DFT (LDA) gives tetragonal ordered CdS0.8Se0.2 [I-4, #82] a formation energy of -0.64 eV per atom.

DFT (PBEsol) predicts that BaSrAuO2I [C2/m] has a formation energy of -1.97 eV per atom.

hybrid DFT (HSE06) gives cubic Pd3Cu intermetallic [Pm-3m, #221] a formation energy of -0.13 eV per atom.

hybrid DFT (HSE06) predicts that Ba3RhO6 [C2/m] (remark: not the ground state) has a formation energy of -1.85 eV per atom.

MACE-MPA-0 (machine-learned potential) gives rhombohedral Cd2AlBiO6 (cadmium aluminum bismuth oxide) [R3, #146] a formation energy of -1.62 eV per atom.

r2SCAN+SOC predicts that trigonal ScZrSnN (scandium zirconium tin nitride) [P-3m1, #164] has a formation energy of -1.33 eV per atom.

DFT (LDA) predicts that Sr2AuNi2 [Immm] (remark: doubtful: it includes the strain energy of another functional's geometry) has a formation energy of -0.21 eV per atom.

DFT (r2SCAN) predicts that tetragonal ScRuCoP2 (scandium ruthenium cobalt phosphide) [I-4m2, #119] has a formation energy of -0.98 eV per atom.

DFT (r2SCAN) gives orthorhombic YNiAg intermetallic [Cmcm, #63] a formation energy of -0.28 eV per atom.

SCAN predicts that orthorhombic Ge7C [Pmm2, #25] (remark: doubtful: it includes the strain energy of another functional's geometry) has a formation energy of 0.27 eV per atom.

hybrid DFT (HSE06) predicts that hexagonal Ni6SnSb (nickel tin antimonide) [P-6m2, #187] has a formation energy of -0.16 eV per atom.

MACE-MPA-0 (machine-learned potential) gives tetragonal CaCuRuSi2 (calcium copper ruthenium silicide) [I-4m2, #119] a formation energy of -0.52 eV per atom.

DFT (r2SCAN) gives monoclinic SnPbSeTe [P2/m, #10] a formation energy of -0.45 eV per atom.

AM05 predicts that PbCd5Se6 [R3] has a formation energy of -0.52 eV per atom.

DFT (r2SCAN) predicts that orthorhombic ordered CdPbS1.5Se0.5 [Pmm2, #25] has a formation energy of -0.59 eV per atom.

PET-OMAD-S (machine-learned potential) gives tetragonal CdSiN2 [I-42d, #122] a formation energy of -0.69 eV per atom.

r2SCAN+D3(BJ) predicts that YZrC2 [P4/mmm] has a formation energy of -0.56 eV per atom.

hybrid DFT (HSE06) gives hexagonal AgZr4InC2 (silver zirconium indium carbide) [P-6m2, #187] a formation energy of -0.69 eV per atom.

r2SCAN+D3(BJ) predicts that rhombohedral Hf3Se5Te [R3, #146] has a formation energy of -1.45 eV per atom.

DFT (PBEsol) predicts that tetragonal TiRhCu2 intermetallic [I4/mmm, #139] has a formation energy of -0.40 eV per atom.

AM05 predicts that orthorhombic Mg3Rh2Ni intermetallic [Cmmm, #65] has a formation energy of -0.28 eV per atom.

DFT (LDA) gives triclinic ordered In2STe1.5Se0.5 [P1, #1] (remark: doubtful: it includes the strain energy of another functional's geometry) a formation energy of -0.36 eV per atom.

DFT (PBEsol) predicts that MoWSe6 [C2/m] has a formation energy of -0.26 eV per atom.

DFT (r2SCAN) gives Mg4Ta2O9 [P63/m] a formation energy of -3.02 eV per atom.

hybrid DFT (HSE06) gives LuPt3B [P4mm] a formation energy of -1.05 eV per atom.

r2SCAN+rVV10 predicts that Hf3S5Se [Cm] (remark: doubtful: it includes the strain energy of another functional's geometry) has a formation energy of -1.83 eV per atom.

PBEsol+D3 gives K2SrSnS4 [I-42m] a formation energy of -1.43 eV per atom.

BLYP gives half-Heusler RhZrSb a formation energy of -0.95 eV per atom.

DFT (r2SCAN) predicts that ZrMo2N [P4/nmm] has a formation energy of -0.94 eV per atom.

DFT (LDA) gives tetragonal MgRu2Al3 intermetallic [P4/mmm, #123] a formation energy of -0.50 eV per atom.

hybrid DFT (HSE06) predicts that TiTa2W [P4/mmm] has a formation energy of 0.02 eV per atom.

DFT (PBEsol) gives orthorhombic Mg3K2SiP4 [C222, #21] a formation energy of -0.55 eV per atom.